DFT results

When Y₂CuInTe₄ [Cmcm] is calculated with HSE06 hybrid DFT, the calculated minimum direct band gap is 1.20 eV, the calculated band gap in the presence of spin-orbit coupling is 0.73 eV and the calculated smallest direct gap including spin–orbit coupling (SOC) is 1.12 eV.
We ran r2SCAN+rVV10 on Cs3FeS3 [Cmce] and found that its calculated minimum direct band gap is 1.64 eV.
We ran r2SCAN+rVV10 on C36H34O4 [P-1] and found that its calculated minimum direct band gap is 1.67 eV.
When Y₄N₂Te₃ [Pnna] is calculated with HSE06 hybrid DFT, the calculated minimum direct band gap is 2.33 eV, the calculated band gap in the presence of spin-orbit coupling is 2.12 eV and the calculated smallest direct gap including spin–orbit coupling (SOC) is 2.24 eV.
When Rb2LiSrBr5 [Cmc21] is calculated with HSE06 hybrid DFT, the calculated minimum direct band gap is 5.54 eV, the calculated band gap in the presence of spin-orbit coupling is 5.38 eV and the calculated smallest direct gap including spin–orbit coupling (SOC) is 5.38 eV.
When LiSrNb₂O₆F [I4̄m2] is calculated with HSE06 hybrid DFT, the calculated minimum direct band gap is 4.16 eV and the calculated band gap in the presence of spin-orbit coupling is 3.39 eV.
We ran HSE06 hybrid DFT on Li₄FePtO₆ [C2] and found that its calculated minimum direct band gap is 0.42 eV.
When Te6O11Br2 [Cmcm] is calculated with HSE06 hybrid DFT, the calculated minimum direct band gap is 3.68 eV, the calculated band gap in the presence of spin-orbit coupling is 3.55 eV and the calculated smallest direct gap including spin–orbit coupling (SOC) is 3.55 eV.
We ran HSE06 hybrid DFT on K3Cr11S18 [C2/m] and found that its calculated minimum direct band gap is 2.31 eV.
When Cs2LiCr(CN)6 [P21/c] is calculated with HSE06 hybrid DFT, the calculated minimum direct band gap is 4.78 eV.
When Np(BH₄)₄ [P4₂/nmc] is calculated with HSE06 hybrid DFT, the calculated minimum direct band gap is 3.86 eV.
We ran HSE06 hybrid DFT on NaBiMgCl6 [P-31c] and found that its calculated minimum direct band gap is 5.01 eV, its calculated band gap in the presence of spin-orbit coupling is 3.92 eV and its calculated smallest direct gap including spin–orbit coupling (SOC) is 3.97 eV.